Computed values

With LAK on r2SCAN geometries, we obtain for an In atom (bonded to 5 O; to 6 O without the defect; 2.37 Å from the defect) at an O vacancy (charge 0; the missing O was bonded to 1 In, 2 Ga and 1 Zn; nearest metals Ga at 1.5 Å, Ga at 1.7 Å, Zn at 2.2 Å, In at 2.4 Å and Ga at 3.5 Å) in amorphous InGaZnO4 (remark: such values missed their lab check, which had only other elements; a learned potential made the glass; the sign means little, as η is near 1) a quadrupole coupling C_Q of ¹¹⁵In of -250 MHz.